{"compound": "wurtzite CoO(0001) with 5.7 bridging OH per nm² (a model of cobalt's native oxide)", "system": "reaction [C4H9O3P]H* + Hf(NMe2)4 → [C4H9O3P]Hf(NMe2)3* + HNMe2 (Hf(NMe2)4 = tetrakis(dimethylamido)hafnium) at a full inhibitor layer of butylphosphonic acid (bound by BuPO3H2 → PC4H10O3* + H*; 2.8 per nm²), 1.40 nm² cell, gas at 10 Pa", "method": "transition-state theory on r²SCAN+rVV10", "remark": "not checked against measurements; an upper limit; with estimated vibrations", "log10 of the reactive uptake coefficient at 250 °C": 0.0}
{"compound": "amorphous SiO₂ with 4.1 OH per 100 Å² of surface", "system": "reaction C5H10F3OSi* + H* → C5H11F3OSi at a full inhibitor layer of (dimethylamino)dimethyl(3,3,3-trifluoropropyl)silane (bound by SiMe2(C2H4CF3)(NMe2) + H* → SiC5H10F3* + C2H7N; 2.1 per nm²), 1.45 nm² cell", "method": "transition-state theory on rev-vdW-DF2//r²SCAN+rVV10", "remark": "r2SCAN+rVV10 missed its lab check on layers' densities and losses; no saddle was found; one patch of a glass that a learned potential made; the reference surface relaxed to a lower form; the slab has a lower form", "log10 of the net turnover frequency in s⁻¹ at 150 °C, neglecting competing reactions": -11.1, "log10 of the net turnover frequency in s⁻¹ at 250 °C, neglecting competing reactions": -5.3, "log10 of the net turnover frequency in s⁻¹ at 350 °C, neglecting competing reactions": -1.4, "log10 of the net turnover frequency in s⁻¹ at 450 °C, neglecting competing reactions": 1.3}
{"compound": "F-terminated amorphous HfO₂ (6.7 F nm⁻²)", "system": "reaction F* + HfCl4 → Cl* + HfFCl3 at a full inhibitor layer of aniline (bound by aniline → aniline*; 3.3 per nm²), 1.19 nm² cell, gas at 10 Pa", "method": "transition-state theory on r²SCAN+rVV10", "remark": "not checked against measurements; from a constrained structure, not a true saddle; one patch of a glass that a learned potential made; the slab has a lower form; the top may be a constrained point on the way into the layer; with estimated vibrations", "log10 of the net turnover frequency in s⁻¹ at 150 °C, neglecting competing reactions": -0.9, "log10 of the net turnover frequency in s⁻¹ at 250 °C, neglecting competing reactions": -1.0, "log10 of the net turnover frequency in s⁻¹ at 350 °C, neglecting competing reactions": -0.9}
{"compound": "bare Cu(111) slab", "system": "bis(ethylcyclopentadienyl)ruthenium adsorbed on a full inhibitor layer of (dimethylamino)dimethyl(octyl)silane (bound by SiMe2(nOct)(NMe2) → SiC12H28N* + ½ H2; 1.3 per nm²), less one molecule per cell,, 1.48 nm² cell, gas at 10 Pa", "method": "transition-state theory on optB88-vdW//r²SCAN+rVV10", "remark": "not checked against measurements; with estimated vibrations", "log10 of the equilibrium site occupancy (fraction of sites) by the intact molecule at 250 °C, neglecting reactions": -0.3}
{"compound": "Si(100)-2×1:Cl, with a single Cl on every dimer atom", "system": "reaction Cl* + MoOCl4 → MoOCl5* (bound by one of its O in the place of that Cl), 1.18 nm² cell", "method": "HSE06-D3(BJ)//r²SCAN+rVV10 with a ωB97M-V cluster correction", "remark": "not checked against measurements", "reaction energy before product desorption, relative to the separated reactants [eV]": 0.49}
{"compound": "bare Ru(0001) slab", "system": "reaction AlH3(NMe3) → AlH2(NMe3)* + H* (AlH3(NMe3) = trihydrido(trimethylamine)aluminium) at a full inhibitor layer of (dimethylamino)trimethylsilane (bound by SiMe3(NMe2) → SiC5H14N* + ½ H2; 1.9 per nm²), less one molecule per cell,, 1.57 nm² cell", "method": "r²SCAN+rVV10", "remark": "an unconfirmed saddle", "reacting Al-H distance at the transition state [Å]": 2.47, "reacting H-Ru distance at the transition state [Å]": 1.67}
{"compound": "hydroxylated monoclinic ZrO2(-111), with 4.5 bridging OH per nm², carrying the product of Ru(acac)2(CO)2 → Ru(acac)(CO)2* + acac*", "system": "H2 adsorbed, 1.33 nm² cell", "method": "transition-state theory on ωB97M-V//r²SCAN+rVV10", "remark": "not checked against measurements; the precursor's own reaction is doubtful", "Arrhenius activation energy for molecular desorption (250 °C) [eV]": 0.01, "common logarithm of k_des in s⁻¹ for the molecularly adsorbed species leaving intact at 150 °C": 12.5, "common logarithm of k_des in s⁻¹ for the molecularly adsorbed species leaving intact at 250 °C": 12.6, "common logarithm of k_des in s⁻¹ for the molecularly adsorbed species leaving intact at 350 °C": 12.6, "common logarithm of k_des in s⁻¹ for the molecularly adsorbed species leaving intact at 450 °C": 12.6}
{"compound": "TiN (100), bare", "system": "reaction [C2H6N]* + Ru(EtCp)(NC4H4) → EtCp* + [C2H6N]Ru(NC4H4) (Ru(EtCp)(NC4H4) = (ethylcyclopentadienyl)(pyrrolyl)ruthenium) at a full inhibitor layer of bis(dimethylamino)dimethylsilane (bound by SiMe2(NMe2)2 → SiC4H12N* + C2H6N*; 1.1 per nm²), 1.78 nm² cell", "method": "optB88-vdW//r²SCAN+rVV10", "remark": "not checked against measurements; from a constrained structure, not a true saddle", "energy of the transition state with respect to the separated reactants [eV]": 3.05}